Simulation summary

1. SiO2/Si(001), Si dangling bond (backed by three Si, a model of the Pb1 centre) near the interface, 0.7 Å into the Si from interface 2, Fermi level at the VBM of Si, against H2 molecules: HSE (remark: one site in one model; not checked against measurements) formation energy starting from the H-saturated site, charge state q = +1 1.36 eV, formation energy starting from the H-saturated site, charge state q = 0 1.22 eV, formation energy starting from the H-saturated site, charge state q = -1 2.16 eV
2. SiO2 on Si0.5Ge0.5(001) pseudomorphic to Si, Si dangling bond (backed by two Si and one Ge, a centre of the Pb family) near the interface, 0.9 Å into the Si0.5Ge0.5 from interface 1, Fermi level at the VBM of Si0.5Ge0.5, against H2 molecules: HISS (remark: one site in one model; not checked against measurements) formation energy starting from the H-saturated site, charge state q = +1 1.57 eV, formation energy starting from the H-saturated site, charge state q = 0 1.23 eV, formation energy starting from the H-saturated site, charge state q = -1 1.85 eV